Computed values

RPBE predicts that W substituting for Cu at the (101)[010] symmetric tilt grain boundary in θ-CuAl₂ (solute concentration per unit boundary area: 1.08 nm⁻²) (remark: not checked against measurements; a lower structure of the clean boundary exists) has a lowest segregation energy relative to the same kind of site in bulk CuAl₂ (negative if bound) of -0.11 eV.